When interstitial O at the Frank partial of vacancy type in cubic Si (Fd-3m) (Burgers vector 1/3⟨111⟩, line along ⟨110⟩, fault plane (111), core structure: 5/7 ring, with every atom fourfold, one defect per 15.4 Å of line) is calculated with r2SCAN, the distance between oxygen and its closest atom in the bulk, charge 0 is 1.61 Å, the Löwdin partial charge of O in the bulk for the 0 charge state is -0.81 e and the bulk defect relaxation volume (q = 0) is 12.3 Å³.